First-principles data

DFT (LDA) gives AlGaNi2 (Fm-3m) a volume of 11 Å3/atom.
Experiment gives unstrained In2O3 (Ia-3) an electron mass of 0.3 m_e (crystalline). DFT-PBEsol predicts that In2O3 (P3121) (+1% biaxial strain in the (11-20) plane) (remark: doubtful: the gap is so narrow that the bands may be inverted) has a conduction-band effective mass of 0.13 m_e.